Calculated properties

With r2SCAN, we obtain for Ni segregated to the coincidence interface between Mo(110) and Si-terminated 3C-SiC(111) (preferred site, area per solute 0.84 nm², surface cell ratio 6:5, relative rotation 19.5°, residual SiC strain 2.3% / 0.2%) (remark: an idealized interface, with no sites tried inside the SiC) a distance from the Ni solute to the nearest C atom of 2.33 Å, a distance from the Ni solute to the nearest Si atom of 2.40 Å, a distance from the Ni solute to the nearest Mo atom of 2.44 Å, a net atomic charge of the Ni solute (Bader) of -0.28 e, an atomic magnetic moment of the Ni solute, Hirshfeld partitioning of 0.00 μB and a Voronoi cell volume of the Ni solute of 15.7 Å3.